Simulation summary

Within LAK on r²SCAN geometries, an O atom (bonded to 1 In and 2 Ga at 1.85 to 2.18 Å) in amorphous InGaZnO4 of low density (5.24 g/cm³) (defect-free, quenched sample 5) (remark: such values missed their lab check; a learned potential made the glass; the sign means little, as η is near 1) is found to have a ¹⁷O QCC (C_Q) of 4.71 MHz.
Within HSE06 on r²SCAN geometries, an O atom (bonded to 2 In and 1 Ga; 2.88 Å from the defect) at interstitial H (charge +1; as a hydroxyl; nearest metals Ga at 2.4 Å, In at 2.5 Å, Ga at 2.7 Å, Ga at 2.8 Å and In at 3.2 Å) in amorphous indium gallium zinc oxide with an atomic ratio of In:Ga:Zn = 2:2:1 (remark: such values missed their lab check; a learned potential made the glass) is found to have a ¹⁷O QCC (C_Q) of 5.50 MHz.
An O atom (bonded to 2 In, 1 Ga and 1 Zn; 2.66 Å from the defect) at interstitial H (charge +1; as a hydroxyl; nearest metals Ga at 2.4 Å, In at 2.6 Å, In at 2.6 Å, Zn at 2.7 Å and In at 2.8 Å) in amorphous indium gallium zinc oxide with an atomic ratio of In:Ga:Zn = 3:1:2 was studied in r2SCAN (remark: such values missed their lab check; a learned potential made the glass), where its ¹⁷O QCC (C_Q) equals -2.28 MHz and its electric field gradient asymmetry parameter equals 0.63.
Within r2SCAN, an O atom (bonded to 2 In and 1 Zn at 1.95 to 2.13 Å) in amorphous indium gallium zinc oxide with an atomic ratio of In:Ga:Zn = 2:1:1 (defect-free, melt-quenched sample 7) (remark: such values missed their lab check; a learned potential made the glass) is found to have a ¹⁷O QCC (C_Q) of -2.57 MHz and an electric field gradient asymmetry parameter of 0.85.
An O atom (bonded to 3 In and 1 Zn; 3.10 Å from the defect) at an O vacancy holding one H (charge -1; as H on metal; the missing O was bonded to 1 In, 1 Ga and 2 Zn; nearest metals Zn at 1.6 Å, In at 2.0 Å, In at 2.2 Å, Zn at 2.3 Å and Ga at 3.0 Å) in amorphous indium gallium zinc oxide with an atomic ratio of In:Ga:Zn = 4:2:3 was studied in HSE06 on r²SCAN geometries (remark: such values missed their lab check; a learned potential made the glass; it may ionize in a larger cell; metals trap two of the electrons, and in HSE06 such forms are almost never as stable as charge +1), where its ¹⁷O QCC (C_Q) equals 2.81 MHz.
An O atom (bonded to 3 In and 1 Zn; 3.59 Å from the defect) at an O vacancy holding one H (charge +1; as H on metal; the missing O was bonded to 1 In and 3 Zn; nearest metals Zn at 1.9 Å, Zn at 2.0 Å, In at 2.3 Å, Zn at 2.4 Å and Zn at 3.1 Å) in a-In-Zn-O (cation ratio In:Zn = 1:3) was studied in r2SCAN (remark: such values missed their lab check; a learned potential made the glass), where its ¹⁷O QCC (C_Q) equals -1.15 MHz and its electric field gradient asymmetry parameter equals 0.63.
Within r2SCAN, an O atom (bonded to 4 In at 2.07 to 2.27 Å) in a-In-Ga-O (cation ratio In:Ga = 2:1) (defect-free, melt-quenched sample 1) (remark: such values missed their lab check; a learned potential made the glass) is found to have a ¹⁷O QCC (C_Q) of -1.30 MHz and an electric field gradient asymmetry parameter of 0.56.
Within r2SCAN, an O atom (bonded to 2 In and 1 Zn; 2.89 Å from the defect) at interstitial H (charge +1; as a hydroxyl; nearest metals Zn at 2.6 Å, In at 2.7 Å, In at 2.7 Å, In at 2.9 Å and Zn at 2.9 Å) in amorphous indium gallium zinc oxide with an atomic ratio of In:Ga:Zn = 5:1:6 (remark: such values missed their lab check; a learned potential made the glass) is found to have a ¹⁷O QCC (C_Q) of 4.69 MHz and an electric field gradient asymmetry parameter of 0.31.